Within PET-OMat-S (machine-learned potential), monoclinic Nb$_2$O$_8$VW (space group Pm) (remark: doubtful: it relaxed to a cell whose proportions differ from the given one's by over 8%; without LO-TO splitting) is found to have a highest zone-center phonon of 764 cm-1.